With r2SCAN, we obtain for Ru substituting for Ni at the Σ9 (221)[1-10] symmetric tilt grain boundary in CsCl-type NiAl (4.06 solute atoms per nm²) (remark: a lower structure may exist; the solute's site lies off the boundary plane) a nearest-neighbor Ru-Al distance (shortest) of 2.49 angstrom, a nearest-neighbor Ru-Ni distance (shortest) of 2.68 angstrom, a q_Bader(Ru solute) of -3.00 e and a Δδ_n (normal expansion, relative to clean GB) of 0.03 angstrom.